{"compound": "polar orthorhombic ZrO2", "system": "beryllium-on-zirconium substitution", "method": "DD-RSH-CAM", "(0/-2) defect level above the top of the valence band [eV]": 2.20, "(0/-2) defect level below the bottom of the conduction band [eV]": 4.25}